Relaxed structures from a DFT study of GaSb (F-43m); under a constant hydrostatic pressure of 4 GPa, in tension along [100]

They can include metastable forms, forms that only their symmetry keeps from distorting, and reference structures, such as a clean host or a free molecule. Many lattices were held, and may come from another functional.

The crystal (GaSb), relaxed in r2SCAN with its tensile strain held at 1% and its other strains free, under a hydrostatic pressure of 4 GPa:
{"group": "I-4m2", "cell": {"a": 4.232, "c": 6.065}, "sites": [["Ga", "2a", 0, 0, 0], ["Sb", "2d", 0, 0.5, 0.75]]}

The crystal (GaSb), relaxed in r2SCAN with its tensile strain held at 2.5% and its other strains free, under a hydrostatic pressure of 4 GPa:
{"group": "I-4m2", "cell": {"a": 4.211, "c": 6.155}, "sites": [["Ga", "2a", 0, 0, 0], ["Sb", "2d", 0, 0.5, 0.75]]}

The crystal (GaSb), relaxed in r2SCAN with its tensile strain held at 5% and its other strains free, under a hydrostatic pressure of 4 GPa:
{"group": "I-4m2", "cell": {"a": 4.179, "c": 6.305}, "sites": [["Ga", "2a", 0, 0, 0], ["Sb", "2d", 0, 0.5, 0.75]]}

The crystal (GaSb), relaxed in r2SCAN with its tensile strain held at 7.5% and its other strains free, under a hydrostatic pressure of 4 GPa:
{"group": "I-4m2", "cell": {"a": 4.15, "c": 6.455}, "sites": [["Ga", "2a", 0, 0, 0], ["Sb", "2d", 0, 0.5, 0.75]]}

The crystal (GaSb), relaxed in r2SCAN with its tensile strain held at 10% and its other strains free, under a hydrostatic pressure of 4 GPa:
{"group": "I-4m2", "cell": {"a": 4.124, "c": 6.605}, "sites": [["Ga", "2a", 0, 0, 0], ["Sb", "2d", 0, 0.5, 0.75]]}

The crystal (GaSb), relaxed in r2SCAN with its tensile strain held at 12.5% and its other strains free, under a hydrostatic pressure of 4 GPa:
{"group": "I-4m2", "cell": {"a": 4.1, "c": 6.755}, "sites": [["Ga", "2a", 0, 0, 0], ["Sb", "2d", 0, 0.5, 0.75]]}

The crystal (GaSb), relaxed in r2SCAN with its tensile strain held at 15% and its other strains free, under a hydrostatic pressure of 4 GPa:
{"group": "I-4m2", "cell": {"a": 4.078, "c": 6.905}, "sites": [["Ga", "2a", 0, 0, 0], ["Sb", "2d", 0, 0.5, 0.75]]}

The crystal (GaSb), relaxed in r2SCAN with its tensile strain held at 17.5% and its other strains free, under a hydrostatic pressure of 4 GPa:
{"group": "I-4m2", "cell": {"a": 4.055, "c": 7.056}, "sites": [["Ga", "2a", 0, 0, 0], ["Sb", "2d", 0, 0.5, 0.75]]}

The crystal (GaSb), relaxed in r2SCAN with its tensile strain held at 20% and its other strains free, under a hydrostatic pressure of 4 GPa:
{"group": "I-4m2", "cell": {"a": 4.036, "c": 7.206}, "sites": [["Ga", "2a", 0, 0, 0], ["Sb", "2d", 0, 0.5, 0.75]]}

The crystal (GaSb), relaxed in r2SCAN with its tensile strain held at 22.5% and its other strains free, under a hydrostatic pressure of 4 GPa:
{"group": "I-4m2", "cell": {"a": 4.009, "c": 7.356}, "sites": [["Ga", "2a", 0, 0, 0], ["Sb", "2d", 0, 0.5, 0.75]]}

The crystal (GaSb), relaxed in r2SCAN with its tensile strain held at 25% and its other strains free, under a hydrostatic pressure of 4 GPa:
{"group": "I-4m2", "cell": {"a": 3.982, "c": 7.506}, "sites": [["Ga", "2a", 0, 0, 0], ["Sb", "2d", 0, 0.5, 0.75]]}

The crystal (GaSb), relaxed in r2SCAN with its tensile strain held at 27.5% and its other strains free, under a hydrostatic pressure of 4 GPa:
{"group": "I-4m2", "cell": {"a": 3.948, "c": 7.656}, "sites": [["Ga", "2a", 0, 0, 0], ["Sb", "2d", 0, 0.5, 0.75]]}

The crystal (GaSb), relaxed in r2SCAN with its tensile strain held at 30% and its other strains free, under a hydrostatic pressure of 4 GPa:
{"group": "I-4m2", "cell": {"a": 3.892, "c": 7.806}, "sites": [["Ga", "2a", 0, 0, 0], ["Sb", "2d", 0, 0.5, 0.75]]}

The crystal (GaSb), relaxed in r2SCAN with its tensile strain held at 28.75% and its other strains free, under a hydrostatic pressure of 4 GPa:
{"group": "I-4m2", "cell": {"a": 3.926, "c": 7.731}, "sites": [["Ga", "2a", 0, 0, 0], ["Sb", "2d", 0, 0.5, 0.75]]}

The crystal (GaSb), relaxed in r2SCAN with its tensile strain held at 26.5% and its other strains free, under a hydrostatic pressure of 4 GPa:
{"group": "I-4m2", "cell": {"a": 3.963, "c": 7.596}, "sites": [["Ga", "2a", 0, 0, 0], ["Sb", "2d", 0, 0.5, 0.75]]}

The crystal (GaSb), relaxed in PBEsol with its tensile strain held at 1% and its other strains free, under a hydrostatic pressure of 4 GPa:
{"group": "I-4m2", "cell": {"a": 4.213, "c": 6.039}, "sites": [["Ga", "2a", 0, 0, 0], ["Sb", "2d", 0, 0.5, 0.75]]}

The crystal (GaSb), relaxed in PBEsol with its tensile strain held at 2.5% and its other strains free, under a hydrostatic pressure of 4 GPa:
{"group": "I-4m2", "cell": {"a": 4.192, "c": 6.129}, "sites": [["Ga", "2a", 0, 0, 0], ["Sb", "2d", 0, 0.5, 0.75]]}

The crystal (GaSb), relaxed in PBEsol with its tensile strain held at 5% and its other strains free, under a hydrostatic pressure of 4 GPa:
{"group": "I-4m2", "cell": {"a": 4.158, "c": 6.279}, "sites": [["Ga", "2a", 0, 0, 0], ["Sb", "2d", 0, 0.5, 0.75]]}

The crystal (GaSb), relaxed in PBEsol with its tensile strain held at 7.5% and its other strains free, under a hydrostatic pressure of 4 GPa:
{"group": "I-4m2", "cell": {"a": 4.128, "c": 6.428}, "sites": [["Ga", "2a", 0, 0, 0], ["Sb", "2d", 0, 0.5, 0.75]]}

The crystal (GaSb), relaxed in PBEsol with its tensile strain held at 10% and its other strains free, under a hydrostatic pressure of 4 GPa:
{"group": "I-4m2", "cell": {"a": 4.1, "c": 6.578}, "sites": [["Ga", "2a", 0, 0, 0], ["Sb", "2d", 0, 0.5, 0.75]]}

The crystal (GaSb), relaxed in PBEsol with its tensile strain held at 12.5% and its other strains free, under a hydrostatic pressure of 4 GPa:
{"group": "I-4m2", "cell": {"a": 4.073, "c": 6.727}, "sites": [["Ga", "2a", 0, 0, 0], ["Sb", "2d", 0, 0.5, 0.75]]}

The crystal (GaSb), relaxed in PBEsol with its tensile strain held at 15% and its other strains free, under a hydrostatic pressure of 4 GPa:
{"group": "I-4m2", "cell": {"a": 4.048, "c": 6.876}, "sites": [["Ga", "2a", 0, 0, 0], ["Sb", "2d", 0, 0.5, 0.75]]}

The crystal (GaSb), relaxed in PBEsol with its tensile strain held at 17.5% and its other strains free, under a hydrostatic pressure of 4 GPa:
{"group": "I-4m2", "cell": {"a": 4.022, "c": 7.026}, "sites": [["Ga", "2a", 0, 0, 0], ["Sb", "2d", 0, 0.5, 0.75]]}

The crystal (GaSb), relaxed in PBEsol with its tensile strain held at 20% and its other strains free, under a hydrostatic pressure of 4 GPa:
{"group": "I-4m2", "cell": {"a": 3.993, "c": 7.175}, "sites": [["Ga", "2a", 0, 0, 0], ["Sb", "2d", 0, 0.5, 0.75]]}

The crystal (GaSb), relaxed in PBEsol with its tensile strain held at 22.5% and its other strains free, under a hydrostatic pressure of 4 GPa:
{"group": "I-4m2", "cell": {"a": 3.962, "c": 7.325}, "sites": [["Ga", "2a", 0, 0, 0], ["Sb", "2d", 0, 0.5, 0.75]]}

The crystal (GaSb), relaxed in PBEsol with its tensile strain held at 25% and its other strains free, under a hydrostatic pressure of 4 GPa:
{"group": "I-4m2", "cell": {"a": 3.922, "c": 7.474}, "sites": [["Ga", "2a", 0, 0, 0], ["Sb", "2d", 0, 0.5, 0.75]]}

The crystal (GaSb), relaxed in PBEsol with its tensile strain held at 27.5% and its other strains free, under a hydrostatic pressure of 4 GPa:
{"group": "I-4m2", "cell": {"a": 3.859, "c": 7.624}, "sites": [["Ga", "2a", 0, 0, 0], ["Sb", "2d", 0, 0.5, 0.75]]}

The crystal (GaSb), relaxed in PBEsol with its tensile strain held at 26.25% and its other strains free, under a hydrostatic pressure of 4 GPa:
{"group": "I-4m2", "cell": {"a": 3.895, "c": 7.549}, "sites": [["Ga", "2a", 0, 0, 0], ["Sb", "2d", 0, 0.5, 0.75]]}

The crystal (GaSb), relaxed in PBEsol with its tensile strain held at 23.85% and its other strains free, under a hydrostatic pressure of 4 GPa:
{"group": "I-4m2", "cell": {"a": 3.941, "c": 7.406}, "sites": [["Ga", "2a", 0, 0, 0], ["Sb", "2d", 0, 0.5, 0.75]]}

The crystal (GaSb), relaxed in RPBE with its tensile strain held at 1% and its other strains free, under a hydrostatic pressure of 4 GPa:
{"group": "I-4m2", "cell": {"a": 4.31, "c": 6.176}, "sites": [["Ga", "2a", 0, 0, 0], ["Sb", "2d", 0, 0.5, 0.75]]}

The crystal (GaSb), relaxed in RPBE with its tensile strain held at 2.5% and its other strains free, under a hydrostatic pressure of 4 GPa:
{"group": "I-4m2", "cell": {"a": 4.289, "c": 6.268}, "sites": [["Ga", "2a", 0, 0, 0], ["Sb", "2d", 0, 0.5, 0.75]]}

The crystal (GaSb), relaxed in RPBE with its tensile strain held at 5% and its other strains free, under a hydrostatic pressure of 4 GPa:
{"group": "I-4m2", "cell": {"a": 4.256, "c": 6.421}, "sites": [["Ga", "2a", 0, 0, 0], ["Sb", "2d", 0, 0.5, 0.75]]}

The crystal (GaSb), relaxed in RPBE with its tensile strain held at 7.5% and its other strains free, under a hydrostatic pressure of 4 GPa:
{"group": "I-4m2", "cell": {"a": 4.227, "c": 6.574}, "sites": [["Ga", "2a", 0, 0, 0], ["Sb", "2d", 0, 0.5, 0.75]]}

The crystal (GaSb), relaxed in RPBE with its tensile strain held at 10% and its other strains free, under a hydrostatic pressure of 4 GPa:
{"group": "I-4m2", "cell": {"a": 4.201, "c": 6.726}, "sites": [["Ga", "2a", 0, 0, 0], ["Sb", "2d", 0, 0.5, 0.75]]}

The crystal (GaSb), relaxed in RPBE with its tensile strain held at 12.5% and its other strains free, under a hydrostatic pressure of 4 GPa:
{"group": "I-4m2", "cell": {"a": 4.176, "c": 6.879}, "sites": [["Ga", "2a", 0, 0, 0], ["Sb", "2d", 0, 0.5, 0.75]]}

The crystal (GaSb), relaxed in RPBE with its tensile strain held at 15% and its other strains free, under a hydrostatic pressure of 4 GPa:
{"group": "I-4m2", "cell": {"a": 4.152, "c": 7.032}, "sites": [["Ga", "2a", 0, 0, 0], ["Sb", "2d", 0, 0.5, 0.75]]}

The crystal (GaSb), relaxed in RPBE with its tensile strain held at 17.5% and its other strains free, under a hydrostatic pressure of 4 GPa:
{"group": "I-4m2", "cell": {"a": 4.129, "c": 7.185}, "sites": [["Ga", "2a", 0, 0, 0], ["Sb", "2d", 0, 0.5, 0.75]]}

The crystal (GaSb), relaxed in RPBE with its tensile strain held at 20% and its other strains free, under a hydrostatic pressure of 4 GPa:
{"group": "I-4m2", "cell": {"a": 4.103, "c": 7.338}, "sites": [["Ga", "2a", 0, 0, 0], ["Sb", "2d", 0, 0.5, 0.75]]}

The crystal (GaSb), relaxed in RPBE with its tensile strain held at 22.5% and its other strains free, under a hydrostatic pressure of 4 GPa:
{"group": "I-4m2", "cell": {"a": 4.074, "c": 7.491}, "sites": [["Ga", "2a", 0, 0, 0], ["Sb", "2d", 0, 0.5, 0.75]]}

The crystal (GaSb), relaxed in RPBE with its tensile strain held at 27.5% and its other strains free, under a hydrostatic pressure of 4 GPa:
{"group": "I-4m2", "cell": {"a": 4.001, "c": 7.797}, "sites": [["Ga", "2a", 0, 0, 0], ["Sb", "2d", 0, 0.5, 0.75]]}

The crystal (GaSb), relaxed in RPBE with its tensile strain held at 25% and its other strains free, under a hydrostatic pressure of 4 GPa:
{"group": "I-4m2", "cell": {"a": 4.042, "c": 7.644}, "sites": [["Ga", "2a", 0, 0, 0], ["Sb", "2d", 0, 0.5, 0.75]]}
